[WC] ordered Mg₀.₅Zn₀.₅ [Pmmn], (100)-oriented surface, t_film = 9.3 Å: work function Φ = 3.51 eV